HSE06 hybrid DFT gives the (100) SiGe surface (space group Pnnm) (H-terminated 11.1 Å slab) an electron affinity of 3.32 eV.

WC predicts that BiAu4Pd5 (space group P4/mmm) has a density of states within about 0.2 eV of the Fermi level of 0.429 states/eV per atom.

DFT (PBEsol) gives the (010) LiO surface (space group Pnma) (9.8 Å thick film) a surface energy of 0.68 J/m².

MACE-MPA-0 (machine-learned potential) predicts that MnCoFe4Pt2Pd2Ni2 (space group Pm) has a volume of 13.3 Å³ per atom.